First-principles data

Crystal & Symmetry & Case & Theory & Remark & Result \\
\hline
single Co impurity in hydrogenated a-SiC with 42% H & - & charge -1, mean over cells' lowest sites & r²SCAN & this method missed its lab check; the glass is a bond-switching model & NN distance around Co 1.80 Å \\
W & Im-3m & Co on W's site at the 1/2⟨111⟩ screw dislocation, Burgers vector 1/2⟨111⟩, line along ⟨111⟩, one defect per 8.2 Å of line & PBEsol & - & shortest interatomic distance to Co at the core 2.54 Å; q_Löwdin(Co) at the dislocation core 0.38 e; distance from the dislocation core center to the most stable site 1.6 Å; percentage excess in Voronoi volume at its preferred site in the pristine core 3.4 % \\
an extra Co atom in hydrogenated amorphous silicon nitride (SiN:H) with 20% H & - & charge +3, mean over cells' lowest sites & r²SCAN & this method missed its lab check; the glass is a bond-switching model; charge or spin leaves the guest in some cells; an electronic state is unsure & NN distance around Co 1.85 Å \\
Cu & Fm-3m, cubic & Co on Cu's site at the 1/2⟨110⟩ edge dislocation, Burgers vector 1/2⟨110⟩, line along ⟨112⟩, glide plane (111), one defect per 8.7 Å of line & PBEsol & - & distance between Co and its closest neighboring atom in the bulk 2.5 Å; Löwdin charge of Co in the bulk 0.00 e; Hirshfeld magnetic moment of Co in the bulk 1.19 μ_B \\
AlRu & Pm-3m, cubic & Co on Ru's site at the antiphase boundary on (110), with a shift of 1/2[1-11], after sliding sideways from the ideal structure & r²SCAN & - & nearest-neighbor distance of Co on the site nearest the fault plane 2.571 Å; nearest-neighbor distance of Co far from the fault 2.55 Å; relaxation volume at a bulk-like site far from the fault plane -3.1 Å^3 \\
cobalt interstitial in amorphous SiO₂ & - & charge +3, mean over cells' lowest sites & r²SCAN & this method missed its lab check; a learned potential made the glass; charge or spin leaves the guest in some cells & NN distance around Co 1.85 Å \\
cobalt interstitial in amorphous TiO₂ & - & charge +2, mean over cells' lowest sites & r²SCAN & this method missed its lab check; a learned potential made the glass & NN distance around Co 1.98 Å \\
extra cobalt atom in fluorosilicate glass (SiOF) with F content of 7% & - & charge +2, mean over cells' lowest sites & r²SCAN & this method missed its lab check; the glass is a bond-switching model & NN distance around Co 2.00 Å \\
cobalt interstitial in amorphous Si₃N₄ & - & charge +2, mean over cells' lowest sites & r²SCAN & this method missed its lab check; a learned potential made the glass; the guest binds to a flaw of the glass in some cells & NN distance around Co 1.97 Å \\
Si & Fd-3m, cubic & interstitial Co at the 30° Shockley partial, Burgers vector 1/6⟨112⟩, line along ⟨110⟩, glide plane (111), core structure: glide set, with its core atoms paired along the line, one defect per 15.4 Å of line & r²SCAN & - & d_NN(Co) at the dislocation core, q = +1 2.36 Å; q_Löwdin(Co) at the dislocation core, defect charge q = +1 0.75 e; Hirshfeld magnetic moment of Co at the dislocation core in charge state +1 1.57 μ_B; lowest-energy site to core center distance (q = +1) 4.8 Å; ΔV/V (Voronoi) of its most favorable site in the clean core (q = +1) -2.4 % \\
cobalt interstitial in amorphous GeSe₂ & - & charge +2, mean over cells' lowest sites & r²SCAN & this method missed its lab check; a learned potential made the glass; the guest binds to a flaw of the glass in some cells & NN distance around Co 2.38 Å \\